DFT results

## ordered Ga0.2Al0.8Sb (Imm2)
the study of doping limits (r2SCAN, against HSE06's band edges) results
n-type doping limit below the CBM: 0.01 eV
lowest Fermi level attainable by p-type doping, referenced to the VBM: -0.56 eV

## LaZrSbO6 (P312), temperature: 1300, phases: crystal
r²SCAN results
AIMD crystal volume at 1300 K: 14.81 Å^3/atom

## tin disulfide (Fd-3m)
r²SCAN results
ΔHf: -0.49 eV per atom
experiment: SnS2 (P-3m1): formation enthalpy -167 kJ/mol (298 K)

## LaNd2Co (Pnma), (021) surface
r²SCAN results
E_vac − EF: 2.85 eV

## Ti2TlC MAX phase
PBEsol results
ΔHf: -0.67 eV per atom

## Ac6IrO12 (R-3)
r2SCAN+rVV10 results
volumetric mass density: 8.75 g/cm^3
ΔE vs. competing phases: 15 meV/atom
cohesive energy (E_coh): 6.49 eV per atom

## Y4CoAl12 (Im-3m), no spin
r²SCAN results
ΔHf: -0.49 eV per atom

## MnFeCo6 (Amm2), (122) surface
r²SCAN results
specific surface energy: 2.43 J/m2

## Ge2As2Se5 (P-3m1), Cu_i defect
a hydrogen-like model (on r2SCAN+rVV10's band mass) results
remark: a hydrogen-like estimate
donor transition level below the conduction band minimum: 0.00 eV
deepest defect transition level, from the nearer of the VBM and CBM: 0.00 eV

## ordered GeTe0.75Se0.25 (R3m)
r2SCAN+rVV10 results
volumetric mass density: 5.90 g/cm^3
ΔE vs. competing phases: 47 meV/atom
cohesive energy (E_coh): 3.36 eV per atom

## manganese tungstate (P2/c)
r2SCAN+U results
volumetric mass density: 7.22 g/cm^3
ΔE vs. competing phases: -96 meV/atom
experiment: density 7.23 g/cm³ (huebnerite, 298 K)

## AcHf4N6 (Cmcm), V_N[0] defect
r²SCAN results
vacancy-induced change in total magnetic moment: 0.00 μ_B

## (0001)-oriented Rb6PdSi2 surface (R-3m)
r²SCAN results
E_vac − EF: 1.98 eV

## NaSbClF3 (Pbca)
r²SCAN results
volumetric mass density: 3.65 g/cm^3
ΔE vs. competing phases: 5 meV/atom
cohesive energy (E_coh): 3.62 eV per atom

## ScTiSn (P4/nmm)
r²SCAN results
remark: the magnetic order is undecided
magnetic moment per atom: 0.00 μB per atom

## Sc2AlTe (Cmcm)
HSE06 results
computed band-gap energy: 0.00 eV

## TlTeF5 (Pnma)
r2SCAN+rVV10 results
ΔHf: -2.25 eV per atom

## ZrSnO4 (Cmmm), Nd_Zr defect
the study of a defect (r2SCAN, against HSE06's band edges, with one trapped carrier's self-interaction removed) results
formation energy of the defect with the Fermi level at mid-gap, under growth conditions that favour it: 1.97 eV

## InTe2 (Cmcm), (130) surface
RPBE results
remark: relaxed again to a volume 9% larger than its try's
energy of hydrogen adsorption with the revised Perdew–Burke–Ernzerhof (RPBE) functional: 0.43 eV
OH adsorption energy (RPBE): 0.69 eV
RPBE-calculated ΔE_ads(H) − ΔE_ads(OH): -0.26 eV

## (100)-oriented Ruddlesden-Popper Ca3Ti2O7 surface
r²SCAN results
remark: on (100), next to Ca and O
E_ads(dissociated H2, adjacent fragments, r2SCAN): -0.01 eV

## pyrite-type CdS2 (Pa-3)
the study of doping limits (r2SCAN, against HSE06's band edges) results
n-type doping limit below the CBM: 1.18 eV
lowest Fermi level attainable by p-type doping, referenced to the VBM: -0.70 eV
doping limit (lesser of n-type and p-type): -0.70 eV

## MgAuIn (F-43m)
r²SCAN results
shear modulus: 23 GPa
Young's modulus of elasticity: 63 GPa

## (2-10)-oriented Co2Ni13 surface (P-1)
r²SCAN results
remark: on (2−10), O next to Co, H to Co and Ni
r2SCAN activation energy for dissociation of adsorbed H2O: 0.92 eV
ΔE‡_diss from H2O(g) (r²SCAN): 0.45 eV
r2SCAN transition-state energy for H2O dissociation: 0.455 eV

## AuSb (P63/mmc), (10-10) surface
r2SCAN+rVV10 results
specific surface energy: 0.63 J/m2